DFT results

According to HSE06 on r²SCAN geometries, an O atom (bonded to 2 Ga and 1 Zn; 3.22 Å from the defect) at an O vacancy (charge 0; the missing O was bonded to 3 Ga; nearest metals Ga at 1.4 Å, Ga at 1.6 Å, Ga at 2.0 Å, Zn at 3.4 Å and Ga at 3.5 Å) in a-Ga-Zn-O (cation ratio Ga:Zn = 2:1) (remark: such values missed their lab check; a learned potential made the glass) has a C_Q (e²qQ/h) of ¹⁷O of -4.97 MHz. According to DFT (r2SCAN), an O atom (bonded to 4 In; 2.47 Å from the defect) at an O vacancy (charge +2; the missing O was bonded to 4 In; nearest metals In at 2.1 Å, In at 2.2 Å, In at 2.5 Å, In at 2.7 Å and In at 3.0 Å) in amorphous multicomponent oxide with In, Ga and Zn cations in a mole ratio of 10:1:1 (remark: such values missed their lab check; a learned potential made the glass; includes a lasting rearrangement of the glass) has a C_Q (e²qQ/h) of ¹⁷O of -1.33 MHz and an asymmetry parameter of the nuclear quadrupole interaction of 0.77. According to HSE06 on r²SCAN geometries, an O atom (bonded to 2 In and 2 Ga; 2.51 Å from the defect) at an O vacancy (charge +2; the missing O was bonded to 1 In, 2 Ga and 1 Zn; nearest metals In at 2.3 Å, Zn at 2.4 Å, Ga at 2.6 Å, Ga at 2.7 Å and Ga at 3.1 Å) in amorphous multicomponent oxide with In, Ga and Zn cations in a mole ratio of 3:2:1 (remark: such values missed their lab check; a learned potential made the glass) has a C_Q (e²qQ/h) of ¹⁷O of -1.72 MHz. At the HSE06 on r²SCAN geometries level, an O atom (bonded to 2 In and 1 Ga; 3.39 Å from the defect) at interstitial H (charge +1; as a hydroxyl; nearest metals Zn at 2.3 Å, Ga at 2.6 Å, Ga at 2.7 Å, In at 2.9 Å and Zn at 2.9 Å) in amorphous multicomponent oxide with In, Ga and Zn cations in a mole ratio of 1:1:4 (remark: such values missed their lab check; a learned potential made the glass) shows a C_Q (e²qQ/h) of ¹⁷O of 4.50 MHz. According to DFT (r2SCAN), an O atom (bonded to 1 In, 1 Ga and 1 Zn; to 1 In, 1 Ga and 2 Zn without the defect; 2.80 Å from the defect) at an O vacancy (charge +2; the missing O was bonded to 2 In, 1 Ga and 1 Zn; nearest metals Ga at 2.1 Å, Zn at 2.4 Å, In at 2.4 Å, In at 2.7 Å and Ga at 3.0 Å) in amorphous multicomponent oxide with In, Ga and Zn cations in a mole ratio of 2:1:2 (remark: such values missed their lab check; a learned potential made the glass; includes a lasting rearrangement of the glass) has a C_Q (e²qQ/h) of ¹⁷O of 3.81 MHz and an asymmetry parameter of the nuclear quadrupole interaction of 0.76. At the HSE06 on r²SCAN geometries level, an O atom (bonded to 1 Ga and 2 Zn; 3.86 Å from the defect) at interstitial H (charge +1; as a hydroxyl; nearest metals Ga at 2.3 Å, Zn at 2.4 Å, Zn at 2.5 Å, Ga at 2.7 Å and Ga at 2.8 Å) in a-Ga-Zn-O (cation ratio Ga:Zn = 1:1) (remark: such values missed their lab check; a learned potential made the glass) shows a C_Q (e²qQ/h) of ¹⁷O of 5.25 MHz. According to r²SCAN with semicore states, an O atom (bonded to 3 Ga at 1.85 to 1.89 Å) in a-In-Ga-O (cation ratio In:Ga = 1:5) (quenched, defect-free, sample ID 6) (remark: such values missed their lab check; a learned potential made the glass) has a C_Q (e²qQ/h) of ¹⁷O of 6.62 MHz. According to DFT (r2SCAN), an O atom (neighbours Zn at 1.91 Å (which has 4 O), Zn at 1.92 Å (4 O), Zn at 1.95 Å (3 O), Zn at 2.01 Å (4 O); 2.63 Å from the defect) at an O vacancy holding one H (charge +1; as H on metal; the missing O was bonded to 4 Zn; nearest metals Zn at 1.9 Å, Zn at 2.0 Å, Zn at 2.0 Å, Zn at 2.6 Å and In at 3.0 Å) in a-In-Zn-O (cation ratio In:Zn = 1:5) (remark: such values missed their lab check; a learned potential made the glass) has a C_Q (e²qQ/h) of ¹⁷O of 1.22 MHz and an asymmetry parameter of the nuclear quadrupole interaction of 0.47. At the LAK on r²SCAN geometries level, an O atom (bonded to 4 In; 3.83 Å from the defect) at interstitial H (charge +1; as a hydroxyl; nearest metals Zn at 2.5 Å, Zn at 2.5 Å, In at 2.7 Å, In at 3.0 Å and In at 3.0 Å) in amorphous In-Zn oxide (In:Zn = 1:1) (remark: such values missed their lab check; a learned potential made the glass) shows a C_Q (e²qQ/h) of ¹⁷O of 2.19 MHz. According to LAK on r²SCAN geometries, an O atom (bonded to 4 In at 2.15 to 2.33 Å) in amorphous-phase In2O3 (quenched, defect-free, sample ID 5) (remark: such values missed their lab check; a learned potential made the glass) has a C_Q (e²qQ/h) of ¹⁷O of -1.79 MHz. At the HSE06 on r²SCAN geometries level, an O atom (bonded to 3 In and 1 Ga; 3.72 Å from the defect) at an O vacancy holding one H (charge +1; as H on metal; the missing O was bonded to 3 Ga; nearest metals Ga at 1.9 Å, Ga at 2.3 Å, Ga at 2.7 Å, Ga at 2.9 Å and Ga at 2.9 Å) in a-In-Ga-O (cation ratio In:Ga = 1:2) (remark: such values missed their lab check; a learned potential made the glass; the sign means little, as η is near 1) shows a C_Q (e²qQ/h) of ¹⁷O of 1.86 MHz. According to DFT (r2SCAN), an O atom (of a hydroxyl; neighbours In at 2.17 Å (which has 6 O), In at 2.25 Å (6 O), In at 2.25 Å (5 O); H at 0.987 Å; 0.99 Å from the defect) at interstitial H (charge +1; as a hydroxyl; nearest metals In at 2.6 Å, In at 2.7 Å, In at 2.7 Å, In at 2.8 Å and In at 2.8 Å) in a-In-Zn-O (cation ratio In:Zn = 5:1) (remark: such values missed their lab check; a learned potential made the glass) has a C_Q (e²qQ/h) of ¹⁷O of -5.08 MHz and an asymmetry parameter of the nuclear quadrupole interaction of 0.28. At the HSE06 on r²SCAN geometries level, an O atom (bonded to 3 In and 1 Zn; 3.93 Å from the defect) at an O vacancy holding one H (charge +1; as H on metal; the missing O was bonded to 1 In, 1 Ga and 1 Zn; nearest metals In at 1.7 Å, Zn at 2.1 Å, Ga at 2.4 Å, In at 3.2 Å and In at 3.4 Å) in amorphous multicomponent oxide with In, Ga and Zn cations in a mole ratio of 2:3:1 (remark: such values missed their lab check; a learned potential made the glass; includes a lasting rearrangement of the glass) shows a C_Q (e²qQ/h) of ¹⁷O of -4.18 MHz. At the HSE06 on r²SCAN geometries level, an O atom (bonded to 1 Ga and 2 Zn; 2.68 Å from the defect) at an O vacancy (charge 0; the missing O was bonded to 1 In and 2 Ga; nearest metals Ga at 1.6 Å, Ga at 1.6 Å, In at 2.9 Å, Ga at 3.1 Å and Zn at 3.1 Å) in amorphous multicomponent oxide with In, Ga and Zn cations in a mole ratio of 1:2:1 (remark: such values missed their lab check; a learned potential made the glass) shows a C_Q (e²qQ/h) of ¹⁷O of 5.76 MHz. According to LAK on r²SCAN geometries, an O atom (bonded to 2 In and 1 Ga; 2.26 Å from the defect) at an O vacancy holding one H (charge -1; as H on metal; the missing O was bonded to 3 In; nearest metals In at 1.7 Å, In at 1.8 Å, In at 2.2 Å, Zn at 3.1 Å and In at 3.2 Å) in amorphous InGaZnO4 (remark: such values missed their lab check; a learned potential made the glass; it may ionize in a larger cell; metals trap two of the electrons, and in HSE06 such forms are almost never as stable as charge +1) has a C_Q (e²qQ/h) of ¹⁷O of 6.35 MHz. At the HSE06 on r²SCAN geometries level, an O atom (bonded to 4 Zn; to 3 Zn without the defect; 3.25 Å from the defect) at an O vacancy holding two H (charge +2; as one H on metal and a hydroxyl; the missing O was bonded to 4 Zn; nearest metals Zn at 1.9 Å, Zn at 1.9 Å, Zn at 2.1 Å, Zn at 3.2 Å and Zn at 3.4 Å) in a-In-Zn-O (cation ratio In:Zn = 1:3) (remark: such values missed their lab check; a learned potential made the glass) shows a C_Q (e²qQ/h) of ¹⁷O of -2.09 MHz. According to LAK on r²SCAN geometries, an O atom (bonded to 1 Ga and 3 Zn at 1.84 to 2.34 Å) in a-Ga-Zn-O (cation ratio Ga:Zn = 1:2) (quenched, defect-free, sample ID 4) (remark: such values missed their lab check; a learned potential made the glass) has a C_Q (e²qQ/h) of ¹⁷O of -2.51 MHz. At the LAK on r²SCAN geometries level, an O atom (bonded to 3 In; 3.82 Å from the defect) at an O vacancy with one H 4.0 Å away (charge -1; as H on metal; the missing O was bonded to 2 In and 2 Zn; the metals nearest to the vacant site are In at 1.3 Å, In at 1.7 Å, In at 2.8 Å, Zn at 3.8 Å and Ga at 3.8 Å) in amorphous multicomponent oxide with In, Ga and Zn cations in a mole ratio of 3:1:2 (remark: such values missed their lab check; a learned potential made the glass; metals trap two of the electrons, and in HSE06 such forms are almost never as stable as charge +1) shows a C_Q (e²qQ/h) of ¹⁷O of 4.25 MHz. At the HSE06 on r²SCAN geometries level, an O atom (bonded to 3 Ga; 3.49 Å from the defect) at an O vacancy (charge 0; the missing O was bonded to 3 Ga; nearest metals Ga at 1.4 Å, Ga at 1.8 Å, Ga at 2.2 Å, Ga at 2.8 Å and Ga at 3.0 Å) in amorphous-phase Ga2O3 (remark: such values missed their lab check; a learned potential made the glass) shows a C_Q (e²qQ/h) of ¹⁷O of 5.60 MHz. At the HSE06 on r²SCAN geometries level, an O atom (bonded to 2 In and 1 Zn; 3.88 Å from the defect) at interstitial H (charge -1; as a hydroxyl; nearest metals Zn at 2.2 Å, In at 2.4 Å, In at 2.6 Å, Zn at 2.7 Å and Zn at 2.8 Å) in amorphous In-Ga-Zn oxide (In:Ga:Zn = 2:1:3) (remark: such values missed their lab check; a learned potential made the glass; it may ionize in a larger cell; metals trap two of the electrons, and in HSE06 such forms are almost never as stable as charge +1) shows a C_Q (e²qQ/h) of ¹⁷O of 4.83 MHz. According to LAK on r²SCAN geometries, an O atom (bonded to 3 Ga at 1.80 to 2.13 Å) in amorphous Ga-Zn oxide (Ga:Zn = 5:1) (defect-free, quenched sample 8) (remark: such values missed their lab check; a learned potential made the glass) has a C_Q (e²qQ/h) of ¹⁷O of 5.00 MHz. According to LAK on r²SCAN geometries, an O atom (bonded to 4 In at 2.07 to 2.32 Å) in a-In-Ga-O (cation ratio In:Ga = 2:1) (quenched, defect-free, sample ID 4) (remark: such values missed their lab check; a learned potential made the glass) has a C_Q (e²qQ/h) of ¹⁷O of -2.38 MHz. At the LAK on r²SCAN geometries level, an O atom (neighbours Ga at 1.88 Å (which has 4 O), Ga at 1.88 Å (4 O), In at 2.37 Å (5 O), In at 2.48 Å (6 O); 2.46 Å from the defect) at interstitial H (charge -1; as H on metal; nearest metals In at 1.8 Å, Ga at 2.2 Å, Zn at 2.6 Å, Zn at 2.7 Å and Ga at 2.9 Å) in amorphous In-Ga-Zn oxide (In:Ga:Zn = 5:1:6) (remark: such values missed their lab check; a learned potential made the glass; usually not the lowest form at this charge) shows a C_Q (e²qQ/h) of ¹⁷O of -3.14 MHz and an asymmetry parameter of the nuclear quadrupole interaction of 0.89. At the LAK on r²SCAN geometries level, an O atom (bonded to 3 Zn; 2.81 Å from the defect) at an O vacancy holding two H (charge +2; as one H on metal and a hydroxyl; the missing O was bonded to 1 Ga and 3 Zn; nearest metals Ga at 1.8 Å, Zn at 1.9 Å, Zn at 2.5 Å, Ga at 3.2 Å and Zn at 3.2 Å) in a-Ga-Zn-O (cation ratio Ga:Zn = 1:5) (remark: such values missed their lab check; a learned potential made the glass) shows a C_Q (e²qQ/h) of ¹⁷O of 3.13 MHz. At the HSE06 on r²SCAN geometries level, an O atom (neighbours Ga at 1.85 Å (which has 4 O), Zn at 1.90 Å (4 O), Ga at 1.94 Å (3 O); 3.09 Å from the defect) at an O vacancy holding one H (charge -1; as H on metal; the missing O was bonded to 1 Ga and 2 Zn; nearest metals Zn at 1.6 Å, Ga at 1.7 Å, Zn at 2.1 Å, Zn at 3.2 Å and Ga at 3.3 Å) in amorphous multicomponent oxide with In, Ga and Zn cations in a mole ratio of 1:1:2 (remark: such values missed their lab check; a learned potential made the glass; it may ionize in a larger cell; metals trap two of the electrons, and in HSE06 such forms are almost never as stable as charge +1) shows a C_Q (e²qQ/h) of ¹⁷O of 5.42 MHz and an asymmetry parameter of the nuclear quadrupole interaction of 0.52. According to LAK on r²SCAN geometries, an O atom (bonded to 3 Ga; 3.60 Å from the defect) at an O vacancy (charge +2; the missing O was bonded to 2 Ga and 1 Zn; nearest metals Ga at 2.3 Å, Zn at 2.4 Å, Ga at 2.6 Å, Ga at 3.5 Å and Ga at 3.6 Å) in amorphous multicomponent oxide with In, Ga and Zn cations in a mole ratio of 1:4:1 (remark: such values missed their lab check; a learned potential made the glass) has a C_Q (e²qQ/h) of ¹⁷O of 5.20 MHz. According to LAK on r²SCAN geometries, an O atom (bonded to 2 In and 2 Ga; 3.80 Å from the defect) at interstitial H (charge -1; as H on metal; nearest metals In at 1.7 Å, In at 2.1 Å, In at 2.9 Å, Ga at 3.0 Å and In at 3.6 Å) in a-In-Ga-O (cation ratio In:Ga = 3:1) (remark: such values missed their lab check; a learned potential made the glass; usually not the lowest form at this charge; includes a lasting rearrangement of the glass) has a C_Q (e²qQ/h) of ¹⁷O of 2.94 MHz. At the r²SCAN with semicore states level, an O atom (bonded to 1 In, 1 Ga and 1 Zn at 1.84 to 2.12 Å) (the higher in coupling of 2 such) in amorphous multicomponent oxide with In, Ga and Zn cations in a mole ratio of 1:3:6 (quenched, defect-free, sample ID 5) (remark: such values missed their lab check; a learned potential made the glass) shows a C_Q (e²qQ/h) of ¹⁷O of 5.25 MHz. According to HSE06 on r²SCAN geometries, an O atom (bonded to 1 In and 3 Zn; 3.74 Å from the defect) at an O vacancy with one H 3.7 Å away (charge -1; as H on metal; the missing O was bonded to 1 In, 1 Ga and 2 Zn; the metals nearest to the vacant site are Zn at 1.6 Å, In at 2.0 Å, In at 2.2 Å, Zn at 2.3 Å and Ga at 3.0 Å) in amorphous In-Ga-Zn oxide (In:Ga:Zn = 4:2:3) (remark: such values missed their lab check; a learned potential made the glass; it may ionize in a larger cell; metals trap two of the electrons, and in HSE06 such forms are almost never as stable as charge +1) has a C_Q (e²qQ/h) of ¹⁷O of -3.48 MHz.